First-principles data

At the r²SCAN level, substitutional Cd on the B site at the (111) intrinsic stacking fault in boron nitride [F4̄3m, No. 216] (net charge -1 e) shows a Bader charge of Cd at the site nearest the fault plane of 1.11 e, a dNN(Cd), site closest to fault plane of 1.933 Å, a Bader charge on Cd in the bulk-like region far from the fault of 1.08 e and a shortest interatomic distance to Cd at a site far from the fault of 1.938 Å.

According to r²SCAN, Cd substituting for Zn at the (111) coherent twin boundary in zinc telluride [F4̄3m, No. 216] (twinned by rotation, not reflection, net charge 0) has a Bader charge of Cd at the site nearest the fault plane of 0.59 e, a dNN(Cd), site closest to fault plane of 2.796 Å, a Bader charge on Cd in the bulk-like region far from the fault of 0.58 e, a shortest interatomic distance to Cd at a site far from the fault of 2.794 Å and a relaxation volume at a bulk-like site far from the fault plane of 12.3 Å³.

According to r²SCAN, substitutional Cd on the Zn site at the (112̄0) prismatic stacking fault in zinc oxide [P6₃mc, No. 186] (R = 1/2[11̄01], q = 0) has a Bader charge of Cd at the site nearest the fault plane of 1.21 e, a dNN(Cd), site closest to fault plane of 2.115 Å, a Bader charge on Cd in the bulk-like region far from the fault of 1.22 e, a shortest interatomic distance to Cd at a site far from the fault of 2.162 Å and a relaxation volume at a bulk-like site far from the fault plane of 7.6 Å³.

At the r²SCAN (VASP) level, Cd substituting for Al at the (111) coherent twin boundary in aluminum [Fm3̄m, No. 225] shows a Bader charge of Cd at the site nearest the fault plane of -0.8 e, a closest cadmium–aluminum contact at the position nearest the plane of the fault of 2.867 Å, an off-center displacement of Cd at the site closest to the fault plane of 0.00 Å, a Bader charge on Cd in the bulk-like region far from the fault of -0.8 e, a shortest Cd–Al bond length far from the fault of 2.864 Å and a Cd off-site displacement (far from the fault plane) of 0.00 Å.